Crystal	Space group	System	Functional	Remark	Result
an isolated pair of neutral Zn and Tl atoms	-	lowest electronic state found, head-on collision, by centre-of-mass energy	scalar-relativistic ωB97M-V	not checked against measurements	distance of closest approach at 300 eV 0.916 Å; distance of closest approach at 1000 eV 0.675 Å; distance of closest approach at 3000 eV 0.4975 Å
amorphous In-Ga-O with In:Ga = 1:5	-	O atom (bonded to 3 Ga; 3.63 Å from the defect) at interstitial H (charge +1; as a hydroxyl; nearest metals Ga at 2.5 Å, Ga at 2.5 Å, Ga at 2.7 Å, Ga at 2.8 Å and Ga at 3.1 Å)	r²SCAN	not checked against measurements; a learned potential made the glass; without the cell's charged background, about 0.2 eV higher per unit of positive charge; with the core hole its sign may differ	O 1s binding energy shift without final-state effects, relative to the O average in the defect-free film 0.29 eV; initial-state ΔBE(O 1s) vs. the same atom without the defect 0.08 eV
α-quartz SiO2	P3221	C on O's site next to N on O's site, charge 0, spin 1/2, about C1 symmetry, nucleus: Si with 3 O at 1.62 to 1.64 Å and 1 C at 1.87 Å, 1.87 Å from the atom with the most spin	HSE06	the isotropic part lacks core polarization	eigenvalue of A(²⁹Si) closest to zero 25.3 MHz; intermediate-magnitude principal value of the ²⁹Si hyperfine tensor 33.2 MHz; largest-magnitude principal value of the ²⁹Si hyperfine tensor 36.8 MHz
H(ads) on Ir(111) precovered with acac (C5H7O2) at 3.1 ligands/nm²	-	1.61 nm² cell, acac: acetylacetonate	rev-vdW-DF2	this method missed its lab check on clean surfaces; the layer rearranges into a lower form than its reference; the search may have missed a lower arrangement of the layer; the clean surface's cell may differ in width	ΔΔE_ads vs. clean surface (positive = weaker binding) 0.16 eV
isolated neutral Ne–Hg atom pair	-	for the lowest-energy unrestricted determinant found	scalar-relativistic r2SCAN	-	⟨S^2⟩ at 2 Å separation 0.00; ⟨S^2⟩ at 2.2 Å separation 0.00; ⟨S^2⟩ at 2.4 Å separation 0.00; ⟨S^2⟩ at 2.6 Å separation 0.00; ⟨S^2⟩ at 2.8 Å separation 0.00; ⟨S^2⟩ at 3 Å separation 0.00
rutile TiO2 with 1 Zn for Ti and 1 W for Ti in 8 formula units	-	lowest arrangement found, stress-free, space group Cm, the ideal rutile cell's axes a ≤ b	r2SCAN+rVV10	not checked against measurements; functionals give different space groups	unit-cell edge length a 4.614 Å; b-axis length 4.614 Å; c 2.977 Å; V_cell/Z 31.68 Å^3; maximum absolute deviation of the lattice angles α, β, γ from 90° 0.8 deg
titanium trialuminide(101) surface	I4/mmm	outer planes as cut: Al/Al/Al/Ti at depths of 0.0/0.9/1.8/2.6 Å, axes: 3.8 × 3.8 × 8.6 Å	RPBE//rev-vdW-DF2	not checked against measurements	workfunction 4.47 eV
5-layer stack of WSe2 in AbA CaC BcB CaC AcA stacking	-	stacking sequence read from the bottom up, capital letters denote anions	LDA	not checked against measurements	VBM relative to the vacuum level above -5.082 eV; vacuum-aligned CBM (top-side vacuum reference) -4.112 eV
amorphous Si₃N₄ surface with 4.3 NH₂ nm⁻² and 4.3 NH nm⁻²	-	reaction BuCCH → C6H10* (in which the surface's Si-N bond parts; BuCCH = 1-hexyne), 10 Pa gas pressure, 1.16 nm² cell	transition-state theory on ωB97M-V//r2SCAN+rVV10	r2SCAN+rVV10 missed its lab check on sticking probabilities; its edge-sharing tetrahedra may be unusually reactive; one patch of a glass that a learned potential made; the slab has a lower form; with estimated vibrations	log10(k/s⁻¹) from the adsorbed state at 250 °C -11.4
a-HfO₂ (6.7 OH/nm²)	-	reaction [C6H6N]* + HfI4 → I* + [C6H6N]HfI3 at a full inhibitor layer of aniline (bound by aniline + OH* → C6H6N* + H2O; 4.2 per nm²), 10 Pa gas pressure, 1.19 nm² cell	transition-state theory on optB88-vdW//r2SCAN+rVV10	not checked against measurements; from a constrained structure, not a true saddle; one patch of a glass that a learned potential made; with estimated vibrations	Arrhenius Ea of the reaction from the adsorbed state at 250 °C 1.44 eV; log10(k/s⁻¹) from the adsorbed state at 250 °C -1.9; common logarithm of the rate coefficient for the reverse process (per second) at 250 °C 0.2; log10 of the fraction of impinging molecules that react at 250 °C -13.7
amorphous InGaZnO4 of low density (4.75 g/cm³)	-	O atom (bonded to 2 In, 1 Ga and 1 Zn at 1.85 to 2.47 Å), defect-free, quenched sample 1	r²SCAN	such values missed their lab check; a learned potential made the glass	NQCC C_Q for ¹⁷O -3.19 MHz; EFG tensor asymmetry 0.62
amorphous Ga-Zn oxide (Ga:Zn = 1:1)	-	O vacancy (charge +1; the missing O was bonded to 2 Ga and 1 Zn; nearest metals Zn at 1.9 Å, Ga at 2.1 Å, Ga at 2.3 Å, Ga at 3.2 Å and Zn at 3.2 Å)	LAK on r2SCAN geometries	not checked against measurements; a learned potential made the glass; it may ionize in a larger cell; this form is never the stable one in HSE06	standard deviation of the complete electron paramagnetic resonance line shape from hyperfine coupling to indium, gallium and hydrogen nuclei 5.7 mT; root-mean-square width of the entire electron spin resonance spectrum arising from indium, gallium and hydrogen hyperfine interactions (neglecting the nucleus that broadens it most) 5.1 mT; fractional spin participation ratio in a supercell of approximately 160 atoms 0.056
the hcp Ru(0001) / 12 atomic planes of O-terminated rutile RuO2(100) / hcp Ru(0001) junction	-	listed from the bottom up, matched at 12:5:12 surface cells, strained by up to 3%, close-packed rows parallel	PBEsol + Landauer transport	the same calculation in r2SCAN missed its lab check on sharp joins of pure metals; an idealized interface; a layer is distorted or partly rebuilt; its magnetic state is unsure; a lower structure may exist	area-normalized resistance 2.70 fΩ m²; ⟨R⟩, average electron reflection probability 82.1 %; Landauer–Büttiker conductance per unit area 0.3042 ×10¹⁵ S/m²
Cu₉S₅	R-3m	crystal structure from r2SCAN	r²SCAN	-	(ρ₀λ)_a, constant mean free path 24.0 ×10⁻¹⁶ Ω m²; ρλ along the c axis at constant λ 67.1 ×10⁻¹⁶ Ω m²; ρ×λ figure of merit (constant mean free path, from the isotropic average of the conductivity tensor) 30.5 ×10⁻¹⁶ Ω m²
amorphous InGaZnO_x (In/Ga/Zn molar ratio 4/2/3)	-	In atom (with a share of the trapped electrons; neighbours O at 2.11, 2.11 and 2.23 Å; nearest metal In at 2.80 Å; 2.76 Å from the defect) at interstitial H (charge -1; as a hydroxyl; nearest metals In at 2.6 Å, In at 2.7 Å, In at 2.8 Å, In at 2.8 Å and Zn at 3.1 Å)	LAK ΔSCF on r2SCAN geometries	not checked against measurements; a learned potential made the glass; it may ionize in a larger cell; metals trap two of the electrons, and in HSE06 such forms are almost never as stable as charge +1; includes a lasting rearrangement of the glass; without the cell's charged background, about 0.2 eV higher per unit of positive charge	In 3d core-level binding energy shift relative to the In average in the defect-free film -0.43 eV
C dangling bond (backed by three Si, a C adatom on the hollow site) near the interface of SiO2 on the polar faces of 4H-SiC (model 4)	-	0.4 Å into the amorphous SiO2 from interface 1, the Si face, (0001), of 4H-SiC against SiO2, Fermi level at the VBM of 4H-SiC, against H2 molecules	r²SCAN	one site in one model; not checked against measurements	E_f from the H-passivated site, q = +1 2.44 eV; E_f from the H-passivated site, q = 0 2.26 eV; E_f from the H-passivated site, q = -1 3.95 eV
MoP	P-6m2	free-standing 0.59 nm diameter [0001] nanowire, 6 atoms per repeat, as Mo3P3, 300 K, current along the wire	PBEsol + non-self-consistent spin-orbit coupling on rescaled r2SCAN geometries	not checked against measurements; very sensitive to the Fermi level	ballistic conductance Gb 1.04 G₀; ballistic conductance per unit cross-sectional area 0.302 ×10¹⁵ S/m²; ballistic G/A as a fraction of the bulk value 0.398; conductivity relative to bulk at the same constant relaxation time 0.492
amorphous In-Ga-Zn oxide (In:Ga:Zn = 2:1:1)	-	O atom (neighbours Ga at 2.01 Å (which has 5 O), In at 2.03 Å (4 O), In at 2.27 Å (5 O), In at 2.27 Å (5 O); 2.59 Å from the defect) at an O vacancy (charge 0; the missing O was bonded to 4 In; nearest metals In at 1.7 Å, In at 1.9 Å, In at 2.4 Å, In at 2.7 Å and In at 3.6 Å)	r2SCAN ΔSCF	not checked against measurements; a learned potential made the glass	O 1s core-level binding energy shift relative to the O average in the defect-free film 0.47 eV
reaction Ru(Me-amd)* → Ru(CH3NC(CH3)NCH2)* + H* on Ru(0001)	-	Me-amd: N,N'-dimethylacetamidinate	RPBE//rev-vdW-DF2	this method puts whole depositions too far uphill	energy of reaction with all species adsorbed separately -0.53 eV
the gas-phase reaction Si(NMe2)3(OEt) → Si(NMe2)3 + OEt	-	-	ωB97M-V//PBE0-D3(BJ)	not checked against measurements	bond dissociation enthalpy (BDE) at 298 K 511.1 kJ mol⁻¹; ΔG (298 K, 1 bar) 446 kJ mol⁻¹; ΔG (500 K, 1 bar) 402 kJ mol⁻¹; ΔG (700 K, 1 bar) 358 kJ mol⁻¹
cubic gallium(III) arsenide	-	Pdᵢ defect, using elemental reference phases for the atomic chemical potentials	HSE06	a lower state may be missing; a hybrid suits this metal reservoir poorly; not checked against measurements	midgap formation energy 0.97 eV; ground-state defect charge for EF − EV = Eg/2 0.00 e; defect formation energy at the valence band maximum (q = 0) 0.97 eV
4H-SiC	P63mc	Cr on Si's site, 4H polytype, charge -1, spin 3/2, on the quasi-cubic site of Si, about Cs symmetry, nucleus: C with 3 Si at 1.85 to 1.86 Å and 1 Cr at 2.02 Å, 2.02 Å from the atom with the most spin	PBEsol on HSE06 geometries	-	isotropic ¹³C hyperfine coupling constant -13.6 MHz; dipolar part of the ¹³C hyperfine interaction, (A∥ − A_iso)/2 0.55 MHz; Voronoi spin population of the atom -0.006 electrons
reaction with liquid water that breaks the Hf–N bond in a Hf(OH)₃-NH₂ cluster representing the oxidized surface of hafnium nitride	-	extra explicit H2O: 3, medium: pure water, reaction: hydrolysis	ωB97M-V/SMD//B3LYP-D4	this method missed its lab check; the metal has fewer neighbors than in many solids, so may react far more easily than its film; the metal may hold too few waters; ωB97M-V's barriers on metals are below measured ones	Gibbs energy of activation at 25 °C taken as the largest increase from the reactants or any preceding minimum 55.5 kJ mol⁻¹; log10 of the Eyring rate constant per bond (s⁻¹) in pure water at 25 °C 3.1
polar Pca2₁ phase of Hf₀.₅Zr₀.₅O₂ doped with N on 6.25% of anion sites and compensated by vacancies on 3.12% of O sites	-	relaxed lattice parameters and positions (zero stress), one Hf₁₆Zr₁₆O₅₈N₄ SQS, no configurational averaging	r²SCAN	-	mean static relative permittivity at constant strain 27.6; static relative permittivity εr along the long axis a at constant strain 21.8; εb at fixed strain (static) 27.8; εcc(0) at fixed strain, c being the polar axis 33.1